Simulation summary

| Compound | Symmetry | Case | Theory | Remark | Result |
|---|---|---|---|---|---|
| α-cristobalite SiO₂(101) with a single-silanol density of 4.9 nm⁻² | - | band of the symmetric C-H stretch of CH3 bonded to Ga (2 modes per cell) at the reacting site after the step Hf-O-H* + GaMe3 → Hf-O-GaMe2* + CH4 (earlier: HfCl4 binds at O-H and loses Cl as HCl, then H2O replaces the grafted group's Cl with OH, releasing HCl (three times)), 1.6 nm² cell | r²SCAN+rVV10 | such values missed their lab check in r2SCAN+rVV10; the product may have lower forms | intensity-weighted mean harmonic frequency 3020 1/cm; fundamental frequency in the Morse oscillator model 2892 1/cm; harmonic wavenumber ν̃ of the deuterated analogue (D instead of H) 2166 1/cm |
| wurtzite GaN | P63mc | B on Ga's site next to interstitial Li, charge +1, Cs symmetry, local vibrational mode: the highest of 9 | RPBE at r²SCAN's lattice | - | harmonic frequency 868 1/cm |
| bare Ir(111) surface | - | band of the Ir-C stretch of CH3 bonded to Ir (one mode per cell) at the reacting site after the step SiMe3* → SiMe2* + Me* (earlier: SiMe3(NMe2) dissociates at its bond to NMe2), 1.0 nm² cell | r²SCAN+rVV10 | such values missed their lab check in r2SCAN+rVV10; the product may have lower forms | harmonic vibrational frequency 512 1/cm; harmonic wavenumber ν̃ of the deuterated analogue (D instead of H) 472 1/cm |
| 3C-SiC | F-43m | B on Si's site next to a vacancy of C, 3C polytype, charge +1, C3v symmetry, local vibrational mode: the only one, mostly of atoms other than the defect's B, 2-fold degenerate, in a phonon gap | PBEsol at r²SCAN's lattice | its lab check passed, but had no case like this | harmonic frequency 687 1/cm |
| Si(100)-(2×1), with one H on each dimer atom | - | band of the Si-H stretch of SiH bonded to three Si (3 modes per cell) at the reacting site before the step Si-H* + CoCp2 → Si-C5H5* + CoH(C5H5), 1.2 nm² cell | r²SCAN+rVV10 | - | intensity-weighted mean harmonic frequency 2157 1/cm; fundamental frequency in the Morse oscillator model 2076 1/cm; harmonic wavenumber ν̃ of the deuterated analogue (D instead of H) 1551 1/cm |
| bare Mo(110) | - | band of the bend of CH bonded to two C and N (the higher in wavenumber of 2 such; 2 modes per cell) at the reacting site after the step SiH3(NiPr2) → SiH3* + NiPr2*, 1.1 nm² cell | GGA-PBEsol | such values missed their lab check in r2SCAN+rVV10; the product may have lower forms | intensity-weighted mean harmonic frequency 1275 1/cm |
| hexagonal La2O3 | P-3m1 | N on O's site next to Zr on La's site, charge -2, at a 6-fold site of O, Cs symmetry, local vibrational mode: the only one, mainly a stretch of Zr-N | RPBE at r²SCAN's lattice | its lab check passed, but had no case like this | harmonic frequency 579 1/cm |
| NH₂/NH-terminated β-Si₃N₄(0001) (6.0 NH₂ nm⁻², 6.0 NH nm⁻²) | - | band of the Si-N stretch of NH2 bonded to Si (mixed with the motion of the slab's own bonds; 6 modes per cell) at the reacting site before the step N-MoF5* + N2H4 → N-MoF4(NHNH2)* + HF (earlier: MoF6 binds at N-H and loses F as HF; one surface proton had also moved), 1.5 nm² cell | r²SCAN+rVV10 | such values missed their lab check in r2SCAN+rVV10; less sure, as it couples to atoms that were held | intensity-weighted mean harmonic frequency 870 1/cm; harmonic wavenumber ν̃ of the deuterated analogue (D instead of H) 826 1/cm |
| sphalerite ZnSe | - | N-vacancy pair (N_Se–v_Se), charge -1, Cs symmetry, local vibrational mode: the 2nd highest of 4 | RPBE at r²SCAN's lattice | the structure may be metastable in r2SCAN | harmonic vibrational frequency (64-site supercell, single k-point) 524 1/cm |
| cubic Sc₂O₃ | - | Al-H pair (Al_Sc–Hᵢ), charge +1, C1 symmetry, local vibrational mode: the highest of 3, mainly a stretch of O-H | RPBE at r²SCAN's lattice | rough, as the stretch pulls hard on its neighbours | harmonic frequency 3095 1/cm |
| alpha-Al2O3 | R-3c | Hf on Al's site next to interstitial O, charge +2, C1 symmetry, local vibrational mode: the only one, mainly a stretch of O-O | r²SCAN | its lab check passed, but had no case like this | harmonic frequency 1041 1/cm; harmonic vibrational frequency with ¹⁸O substituted for ¹⁶O at the defect O atom 1013 1/cm; harmonic wavenumber ν̃ with oxygen-18 substituted for one oxygen-16 atom at a distance of 1.38 Å from the defect's oxygen 1014 1/cm |
| wurtzite AlN | - | Mg-H pair (Mg_Al–Hᵢ), charge 0, Cs symmetry, local vibrational mode: the 3rd highest of 3, a bend or wag of H across its bond to N | RPBE at r²SCAN's lattice | - | harmonic frequency 983 1/cm |
| Ru(0001) with a (2×2) O adlayer at quarter-monolayer coverage in hcp hollows | - | gain peak (mostly the C-H stretch of CH bonded to two C and Ru; the lower in wavenumber of 2 such) in the infrared difference spectrum (after less before, reacting groups only, field normal to the surface, 20 cm-1 line width) of the step RuCp2 → Ru(C5H5)* + C5H5*, 1.0 nm² cell | r²SCAN+rVV10 | such values missed their lab check in r2SCAN+rVV10; the product may have lower forms | harmonic vibrational frequency 3224 1/cm |
| monoclinic HfO2 | P21/c | Mg on Hf's site next to S on O's site, charge +4, at a 3-fold site of O, C1 symmetry, local vibrational mode: the highest of 2 | RPBE at r²SCAN's lattice | its lab check passed, but had no case like this | harmonic frequency 982 1/cm |
| (OH + H)/GaAs(110) at full coverage (one OH atop each surface Ga, one H atop each surface As) | - | band of the symmetric Mo-O stretch of O bonded to Mo (one mode per cell) at the reacting site after the step O-H* + MoO2Cl2 → O-MoO2Cl* + HCl, 1.4 nm² cell | r²SCAN+rVV10 | the product may have lower forms | harmonic vibrational frequency 990 1/cm; harmonic wavenumber ν̃ of the deuterated analogue (D instead of H) 989 1/cm |
| TiN(111) slab with a full monolayer of NH at the lattice sites of the next N layer | - | band of the antisymmetric Mo-O stretch of O bonded to Mo (one mode per cell) at the reacting site after the step N-H* + MoO2Cl2 → N-MoO2Cl* + HCl, 0.9 nm² cell | rev-vdW-DF2 | such values missed their lab check in r2SCAN+rVV10; an idealized termination; the product may have lower forms | harmonic vibrational frequency 906 1/cm |